When BiLi₂SbSe₄ in P2/m, No. 10 is calculated with SevenNet-0 (machine-learned potential), the average volume per atom is 24.1 A^3/atom.
When barium strontium calcium oxide (Ba₂SrCaO₄) in P2/m, No. 10 (+1.8% shear strain between [100] and [010]) is calculated with MS1, the E_strain is 0.824 meV/atom and the shear stress σs is 0.790 GPa.
We ran HSE06 hybrid DFT on cesium cadmium thallium chloride (CsCdTlCl₆) in P312, No. 149 and found that its theoretical band gap Eg is 3.46 eV.
When Li₅H₄F in C2/m, No. 12 is calculated with RPA@r2SCAN, the enthalpy of formation is -1.01 eV atom⁻¹.
We ran SCAN on Ba2Mg3CdSb4 in C222 and found that its me* is 0.29 m₀.
We ran DFT-LDA on LiClF₂ in P6₃/mmc, No. 194 (remark: without LO-TO splitting) and found that its maximum zone-center phonon frequency (no LO-TO splitting) is 648 1/cm.
We ran vdW-DF-cx on CuHf₂Bi₃ intermetallic in P4̄m2, No. 115 and found that its average volume per atom is 23.4 A^3/atom.
We ran PET-MAD-S 1.6+D3(BJ) (machine-learned potential) on CaRbH₂F in P4/mmm, No. 123 (+0.8% uniaxial strain along [100]) and found that its E_strain is 0.231 meV/atom and its uniaxial normal stress (compression negative) is 0.502 GPa.
When In3Ga2P2As3 in C2 is calculated with WC (remark: doubtful: it includes the strain energy of another functional's geometry), the enthalpy of formation is -0.25 eV atom⁻¹.
When χ-Co₃W is calculated with HSEsol (remark: doubtful; without LO-TO splitting), the maximum zone-center phonon frequency (no LO-TO splitting) is 337 1/cm.
We ran r2SCAN+SOC on BeZnSnPbBi4 in I-4 and found that its average DOS within approximately ±0.2 eV of the Fermi level is 0.168 states/eV per atom.
When rubidium silver copper sulfide (RbAg₂CuS₂) in I4/mmm, No. 139 is calculated with optB88-vdW, the softest optical mode frequency at q = 0 (negative if unstable) is -54.78 1/cm.